Ru₂Co₃Si₁₀ (I4/mmm) was studied in DFT (PBE), where its ΔE_f equals -0.31 eV per atom.
Within MACE-MPA-0 (machine-learned potential), Ti2CN (Pmm2) is found to have a ΔE_f of -1.37 eV per atom.
Pb2SiGe3 (Cm) was studied in DFT (PBE), where its ΔE_f equals 0.21 eV per atom.
Al₃BP₃Sb (P3m1) was studied in PET-OMat-S (machine-learned potential), where its ΔE_f equals -0.13 eV per atom.
Within r2SCAN+D3(BJ), WMo₃Se₃Te₅ (Pm) is found to have a ΔE_f of -0.35 eV per atom.
Within AM05, CoRhAl₂ (P4/mmm) (remark: doubtful: it includes the strain energy of another functional's geometry) is found to have a ΔE_f of -0.83 eV per atom.
Li₃In₂CoO₆ (C2/m) was studied in LAK (remark: doubtful: it includes the strain energy of another functional's geometry), where its ΔE_f equals -1.96 eV per atom.
Within PET-OMat-S (machine-learned potential), PbMgSSe (Pmm2) is found to have a ΔE_f of -0.81 eV per atom.
hafnium germanate (P4̄2₁m) was studied in revTPSS, where its ΔE_f equals -2.52 eV per atom.
CrMnSi₂ (Pmn2₁) was studied in PET-OMat-S (machine-learned potential), where its ΔE_f equals -0.25 eV per atom.
rutile (titanium(IV) oxide) was studied in LAK (remark: doubtful: it includes the strain energy of another functional's geometry), where its ΔE_f equals -3.42 eV per atom. In the lab, TiO2 (P42/mnm) shows a formation enthalpy of -944 kJ/mol (rutile, 298 K).
Hf₂SiGe (Pmmm) was studied in WC (remark: doubtful: it includes the strain energy of another functional's geometry), where its ΔE_f equals -0.51 eV per atom.
HfSiO4 (C2) was studied in DFT-LDA (remark: doubtful: it includes the strain energy of another functional's geometry), where its ΔE_f equals -3.17 eV per atom. Experimentally, HfSiO4 (hafnon (zircon structure), I41/amd) has a formation enthalpy of -2050.6 kJ/mol, or -3.5422 eV/atom (298 K, drop solution calorimetry).
Within MACE-MPA-0+D3(BJ) (machine-learned potential), WMoTe₄ (P6̄m2) is found to have a ΔE_f of -0.18 eV per atom.
SnReS₂Se₂ (P3m1) was studied in DFT-LDA (remark: doubtful: it includes the strain energy of another functional's geometry), where its ΔE_f equals -0.17 eV per atom.
Within vdW-DF-C09, Mg2CdZn2Se5 (Imm2) is found to have a ΔE_f of -0.85 eV per atom.
Within r2SCAN meta-GGA, Hf3Zr3C4 (P3m1) is found to have a ΔE_f of -0.89 eV per atom.
CoSi (Pnma) was studied in RPBE (remark: doubtful: it includes the strain energy of another functional's geometry), where its ΔE_f equals -0.43 eV per atom. Experiment gives CoSi (P213) a formation enthalpy of -100 kJ/mol (298 K).
Within SevenNet-l3i5+D3(BJ) (machine-learned potential), Sc₂GaAlSe₆ (Cm) is found to have a ΔE_f of -1.12 eV per atom.
Ni₄SiGe₃ (Cm) was studied in DFT (PBEsol), where its ΔE_f equals -0.39 eV per atom.
LaLuAl₂O₆ (Fm3̄m) was studied in DFT (PBEsol), where its ΔE_f equals -3.32 eV per atom.
Within DFT (PBEsol), TiCoPtRu (Pmmm) is found to have a ΔE_f of -0.49 eV per atom.
Within PET-MAD-S 1.6 (machine-learned potential), CaCdSn₂ (Amm2) is found to have a ΔE_f of -0.29 eV per atom.
BiSb₃STe₅ (R3m) was studied in DFT-LDA, where its ΔE_f equals -0.18 eV per atom.
Within DFT (PBE), V₂TaMoO₈ (Cmmm) is found to have a ΔE_f of -2.36 eV per atom.
Cd₃SeTe₂ (P3m1) was studied in PBEsol+D3 (remark: doubtful: it includes the strain energy of another functional's geometry), where its ΔE_f equals -0.38 eV per atom.
Within SevenNet-l3i5 (machine-learned potential), La₂YLuO₆ (P3m1) is found to have a ΔE_f of -3.45 eV per atom.
Within DFT (PBEsol), cadmium monoxide (P6₃mc) is found to have a ΔE_f of -1.02 eV per atom. Measurements on CdO (cubic, Fm-3m) find a formation enthalpy of -254.6 kJ/mol (293 K).
LiInO2 (R-3m) was studied in DFT (PBE), where its ΔE_f equals -1.67 eV per atom.
Li2PdO2 (C2/c) was studied in DFT-LDA (remark: doubtful: it includes the strain energy of another functional's geometry), where its ΔE_f equals -1.38 eV per atom.
Sn2CdZnO4 (P4/mmm) was studied in r2SCAN meta-GGA (remark: doubtful: it includes the strain energy of another functional's geometry), where its ΔE_f equals -0.94 eV per atom.
Within MACE-MPA-0 (machine-learned potential), K₃PtO₂ (P4₂/mnm) is found to have a ΔE_f of -1.09 eV per atom.